Simulation summary

compound & symmetry & system & theory & remark & result \\
\hline
a-InGaZnO (In:Ga:Zn = 2:1:1) & - & O atom (bonded to 1 In, 2 Ga and 1 Zn; 3.59 Å from the defect) at interstitial H (charge -1; as H on metal; nearest metals Zn at 1.6 Å, Zn at 1.7 Å, In at 2.6 Å, Ga at 2.9 Å and Zn at 3.2 Å) & LAK on r2SCAN geometries & such values missed their lab check; a learned potential made the glass; usually not the lowest form at this charge; includes a lasting rearrangement of the glass & quadrupole coupling C_Q of ¹⁷O -3.02 MHz \\
InGaZnO$_4$ (amorphous) & - & O atom (neighbours Ga at 1.85 Å (which has 4 O), Zn at 1.96 Å (4 O), Zn at 2.03 Å (4 O), In at 2.35 Å (6 O)), quenched structure 3, no defects, broadening of 1 eV, energy axis shifted so the ZnO peak matches experiment & r2SCAN with a full core hole & not checked against measurements; a learned potential made the glass & peak cross-section of the O K-edge absorption (1st of 3 peaks) 1.05 Mb; peak cross-section of the O K-edge absorption (2nd of 3 peaks) 1.16 Mb; peak cross-section of the O K-edge absorption (3rd of 3 peaks) 0.33 Mb \\
Si & - & interstitial Ti diffusion, path: the lowest for long-range travel, charge 0 & r²SCAN & an unconfirmed saddle; this method missed its lab check & migration barrier at a hydrostatic volume change of -1.5% 1.912 eV; migration barrier at a hydrostatic volume change of +1.5% 1.727 eV; migration barrier at -2% biaxial strain in the (001) plane in the most favourable orientation 1.935 eV; migration barrier at +2% biaxial strain in the (001) plane in the most favourable orientation 1.688 eV; migration barrier at -1% strain under uniaxial stress along [110] in the most favourable orientation 1.806 eV; migration barrier at +1% strain under uniaxial stress along [110] in the most favourable orientation 1.734 eV \\
reactant complex of the gas-phase oxidative addition Ru(cod)(CO)2 + NH3 → RuH(NH2)(cod)(CO)2 & - & singlet; cod: 1,5-cyclooctadiene & PW6B95-D3(BJ)//ωB97X-D3(BJ) & not checked against measurements & enthalpy at 298 K relative to the separated reactants -58.7 kJ/mol \\
Al(CH$_3$)$_3$(a) + RuOF$_4$(a) → Al(CH$_3$)$_3$F(a) + RuOF$_3$(a) on a Ru(0001) surface & - & - & optB88-vdW//rev-vdW-DF2 & the same calculation in rev-vdW-DF2 missed its lab check; only an estimate, as no saddle converged; the top lies below the separated reactants or products & activation barrier from the separately adsorbed reactants -0.36 eV \\
organosilicate glass (SiCOH) with one methyl group to each Si (modelled as Si22C22O33H66) & - & reaction Si-CH3 + H2 → Si-H + CH4 of one molecule with one Si-CH3 bond, at one 1.84 Å bond picked as typical, with the attacked Si bonded to 3 O and 1 C, and the leaving C to 3 H and 1 Si at angles of 110°, 111° and 113° to the bond & r2SCAN on r2SCAN+rVV10 geometries & not checked against measurements; the glass is a bond-switching model & energy of the molecule beside the bond before it reacts (relative to the free gas and the empty glass) 0.06 eV \\
hydroxylated α-Al$_2$O$_3$(0001) (15.3 nm⁻² bridging OH) with 10.2 nm⁻² of the OH exchanged for Br & - & surface area of 1.37 nm² per cell & RPBE//r2SCAN+rVV10 & a rebuilt layer, which a real surface needn't reach & shift of the vacuum level from the unmodified surface (against the potential deep in the slab) 3.97 eV \\
β-Si$_3$N$_4$ & - & Y$_\text{Si}$ defect, charge +1, spin 1, about Cs symmetry, nucleus: N with 3 Si at 1.74 to 1.78 Å, 2.78 Å from the atom with the most spin, mean of 2 alike & HSE06 & - & net p spin on the atom (in its PAW sphere) 0.078 electrons \\
gas-phase dissociative ionization e⁻ + BMe(OH2) → BMe + H2O⁺ + 2 e⁻ & - & - & PBE0-D3(BJ)//ωB97X-D3(BJ) & not checked against measurements & thermochemical threshold energy at 0 K 12.63 eV \\
single gas-phase pair of neutral Pd and Xe atoms & - & b = 0 trajectory on the lowest electronic state found, as a function of relative translational energy & scalar-relativistic ωB97M-V & not checked against measurements & distance of closest approach (at 1 eV) 2.134 Å; distance of closest approach (at 3 eV) 1.975 Å; distance of closest approach (at 10 eV) 1.746 Å; distance of closest approach (at 30 eV) 1.504 Å; distance of closest approach (at 100 eV) 1.230 Å; distance of closest approach (at 300 eV) 0.987 Å \\
TiN & Fm$\bar{3}$m, no. 225 & under uniaxial tension along [110], all other stress components relaxed & r²SCAN & - & transverse strain (perpendicular to the load and to [001], at 1% tensile strain) -0.3 %; transverse strain (perpendicular to the load and to [001], at 2.5% tensile strain) -0.7 %; transverse strain (perpendicular to the load and to [001], at 5% tensile strain) -1.4 %; transverse strain (perpendicular to the load and to [001], at 7.5% tensile strain) -1.9 %; transverse strain (perpendicular to the load and to [001], at 10% tensile strain) -2.4 %; transverse strain (perpendicular to the load and to [001], at 12.5% tensile strain) -2.9 % \\
reaction Ti(CH2)* → Ti* + CH2* on Si-terminated TiSi(210) (axes b < c < a) & - & - & RPBE//rev-vdW-DF2 & - & activation barrier from the adsorbed reactant 0.53 eV \\
Ge(100) slab with HCl uptake of 6.3 molecules per square nanometre, built from the bare p(2×2) surface with buckled dimers & - & removal of one surface atom as GeHCl2(g), surface area of 1.28 nm² per cell & rev-vdW-DF2//r2SCAN+rVV10 & not checked against measurements; a rebuilt layer, which a real surface needn't reach; an upper bound & removal energy (at the easiest site found, with any ligands taken from the surface) 2.39 eV \\
single gas-phase pair of neutral Na and Hf atoms & - & CM-frame energies, classical scattering off the repulsive wall of the lowest electronic state found & scalar-relativistic PBE0 & not checked against measurements & momentum-transfer cross section (at 100 eV) 3.59 Å²; momentum-transfer cross section (at 300 eV) 2.07 Å²; momentum-transfer cross section (at 1000 eV) 1.07 Å²; momentum-transfer cross section (at 3000 eV) 0.535 Å² \\
the gas-phase dissociative electron attachment e⁻ + SiF3I → SiF3⁻ + I & - & - & ωB97M-V//ωB97X-D3(BJ) & not checked against measurements & thermochemical threshold energy at 0 K 0.84 eV \\
Si-N bond-breaking reaction in wet etching of silicon nitride by aqueous HF plus H$_3$O⁺ (cluster model Si(OH)$_3$-NHSiH$_3$) & - & 3 additional explicit water molecules, 1 M preassociated etchant, associative pathway & PBE0-D3(BJ)/SMD//B3LYP-D4 & this method missed its lab check; the change with temperature is unreliable; ωB97M-V's Si-N barriers are far below those from measured etch rates & log10 of the Eyring rate per bond in s⁻¹ (80 °C, 1 mol/L of preassociated etchant) 6.6 \\
ScPtIn & P$\bar{6}$2m, no. 189 & geometry optimized at the r²SCAN level & LAK + Boltzmann transport with a constant mean free path & the same calculation in r2SCAN missed its lab check; so anisotropic that a polycrystal's value can lie far from the mean & ordinary weak-field Hall coefficient at 295 K (negative if electron-like) (field along a) 1.48 ×10⁻¹⁰ m³/C; ordinary weak-field Hall coefficient at 295 K (negative if electron-like) (field along c) 9.77 ×10⁻¹⁰ m³/C; ordinary weak-field Hall coefficient at 295 K (negative if electron-like) (averaged over directions) 4.24 ×10⁻¹⁰ m³/C \\
vacancy-compensated Al-doped ZrO$_2$ (monoclinic, P21/c) with 6.25% Al on cation sites and 1.56% vacancies on O sites & - & Zr$_{30}$Al$_2$O$_{63}$ SQS supercell, one configuration, matched to the polar phase's (001) plane at -3% biaxial strain, own lowest-energy orientation & r2SCAN+rVV10 & not checked against measurements & energy relative to the polar Pca21 film -21.4 meV per formula unit \\
zinc-blende InP & F-43m & interstitial Mg, charge +2, no free-carrier scattering, 1e20 defects/cm³ & PBEsol (partly with r2SCAN force constants) + T-matrix and Boltzmann transport & the same calculation in r2SCAN missed its lab check on dopants that give free carriers; the defect's scattering is probably a little low & mean phonon-defect scattering rate (0.5 THz) 0.022 ns⁻¹; mean phonon-defect scattering rate (1 THz) 0.84 ns⁻¹; mean phonon-defect scattering rate (1.5 THz) 22 ns⁻¹; mean phonon-defect scattering rate (2 THz) 72 ns⁻¹; mean phonon-defect scattering rate (3 THz) 30 ns⁻¹ \\
ZnSe & - & Sn$_\text{Se}$ defect & r2SCAN with HSE06 band edges & a further charge may be stable & highest stable charge 4 e \\
silanol-terminated SiO$_2$ (α-cristobalite, (101) face) with 4.9 single ≡Si–OH sites per nm² & - & O atom (in C12H29HfO4; bonded to C and Hf; one of 3 alike) of reacted Hf(OiPr)4 (turned into C12H29HfO4 (with H from the slab, on O)), adsorbed at a surface density of 0.61 × 10¹⁴ per cm² & HSE06 ΔSCF on r2SCAN+rVV10 geometries & its lab check passed, but had no case like this; other products may be lower & core-level O 1s binding energy (from the vacuum level of the adsorbate-free surface, calibrated to one measured line) 536.00 eV; core-level O 1s binding-energy shift (relative to the substrate's own line) -1.95 eV \\
gas-phase reaction GeH3 → GeH2 + H & - & - & PBE0-D3(BJ) & - & Ge-H distance to the leaving ligand in the reactant 1.531 Å; total Wiberg-Mayer bond order to the leaving ligand 0.98; relaxed force constant of the bond that breaks 261 N/m; Bader charge on the leaving ligand in the reactant -0.33 e; electronic dissociation energy to unrelaxed fragments 290 kJ/mol \\
gas-phase reaction Rh(iPr-amd)(cod) + NH3 → Rh(NH2)(cod) + HiPr-amd & - & cod: 1,5-cyclooctadiene, iPr-amd: N,N'-diisopropylacetamidinato & r2SCAN-D4//PBE0-D3(BJ) & not checked against measurements; the saddle lies below the separated products; the barrier from the reactants' complex may be much higher & activation enthalpy at 298 K (one step, from separated reactants) -3.9 kJ/mol \\
bare C54-TiSi2(001) & - & surface Ti atom (bonded to 2 H and 8 Si, and to B of the adsorbate; 0.1 Å above the adsorbate-free surface's top heavy atom) beside reacted B2H6 (rearranged), coverage 0.64 per nm² & r2SCAN on r2SCAN+rVV10 geometries & the thin slab distorts; the surface is metastable, as it has a lower form; other products may be lower & Bader charge of Ti (ground state) 1.33 e; Bader charge of Ti (with the core hole, counting its charge) 0.93 e \\
rutile-structured TiO$_2$ with Al-for-Ti and F-for-O substitutions (1 and 1, respectively, per 8-f.u. supercell) & - & single-domain epitaxial (110) film at 0 K, biaxial strain of -2%, fixed cell, most stable of the arrangements tested, Cm phase, ideal rutile frame with a ≤ b & GGA-PBEsol & the same calculation in r2SCAN+rVV10 missed its lab check; the field probably drives it into or near another form; the cell is polar, so this may be a frozen ferroelectric's response; r2SCAN+rVV10 missed a lab check of how strain shifts anatase's soft mode; undoped rutile TiO2 comes out much too soft & polarization induced by 1 MV/cm (normal to the film, in the softer sense) 11.04 μC/cm²; energy density stored at 1 MV/cm (normal to the film, in the softer sense) 6.25 J/cm³ \\
a-HfO$_2$ with an OH site density of 6.7 sites/nm² & - & reaction [C2H3O2]* + Hf(OtBu)4 → OtBu* + [C2H3O2]Hf(OtBu)3* (Hf(OtBu)4 = tetrakis(tert-butoxo)hafnium) at a full inhibitor layer of acetic acid (bound by AcOH + OH* → C2H3O2* + H2O; 6.7 per nm²), 1.19 nm² surface unit cell, gas-phase pressure of 10 Pa & transition-state theory on r2SCAN+rVV10 & not checked against measurements; from a constrained structure, not a true saddle; one patch of a glass that a learned potential made; other bonds change too; with estimated vibrations & log10 of the reverse rate constant in s⁻¹ (250 °C) 12.4 \\
a-Al$_2$O$_3$/a-SiO$_2$ stack & - & O vacancy with added H (charge +1; 0.3 Å into the amorphous Al2O3 from the interface; nearest its centre are H at 0.0 Å, Si at 1.5 Å and O at 2.5 Å) in a stack & PBEsol on HSE06 geometries & atoms' shifts narrowly missed their lab check; one small model of the interface; includes a wider rearrangement of the stack & initial-state O 1s binding-energy shift caused by the defect (one atom 3.6 Å from the defect's centre) 0.33 eV; initial-state Al 2p binding-energy shift caused by the defect (one atom 3.7 Å from the defect's centre) 0.63 eV; initial-state Al 2p binding-energy shift caused by the defect (one atom 3.8 Å from the defect's centre) 0.33 eV \\
CH2NH adsorbed on Al-terminated RuAl(100) & - & - & detailed balance with unit sticking on r2SCAN+rVV10//rev-vdW-DF2 & the same calculation in rev-vdW-DF2 missed its lab check on binding energies & log10 of the desorption rate constant in s⁻¹ (200 °C) 0.2; log10 of the desorption rate constant in s⁻¹ (300 °C) 3.2; log10 of the desorption rate constant in s⁻¹ (400 °C) 5.3 \\
gaseous NiF & - & name: nickel monofluoride & B2GP-PLYP-D3(BJ)//ωB97X-D3(BJ) & not checked against measurements; not a one-electron transition, so may not be a spectrum's first strong band & vertical electron affinity 0.75 eV \\
amorphous ternary oxide containing indium and zinc in a mole ratio of 2 to 1 & - & O atom (of those within 4 Å) whose 1s level changes most at an O vacancy (charge +2) & r²SCAN & such values missed their lab check; a learned potential made the glass; some sites include a lasting rearrangement of the glass & size of the quadrupole coupling C_Q of ¹⁷O (mean over 8 sites) 2.52 MHz; size of the quadrupole coupling C_Q of ¹⁷O (lowest of 8 sites) 1.48 MHz; size of the quadrupole coupling C_Q of ¹⁷O (highest of 8 sites) 4.96 MHz; scatter (1σ) of the size of the quadrupole coupling C_Q of ¹⁷O (over 8 sites) 1.12 MHz; size of the quadrupole coupling C_Q of ¹⁷O (mean over the 3 sites where it's bonded to 3 In and 1 Zn) 1.98 MHz; size of the quadrupole coupling C_Q of ¹⁷O (mean over the 3 sites where it's bonded to 4 In) 2.31 MHz \\
CrB-type NbB & - & - & RPBE//rev-vdW-DF2 & not checked against measurements & harmonic enthalpy of formation at 298 K -0.805 eV/atom \\
Ga-for-W substitution in amorphous W$_2$N & - & site-averaged & RPBE on r2SCAN geometries & not checked against measurements; a learned potential made the glass & substitution energy (against bulk Ga and bulk W) -0.12 eV \\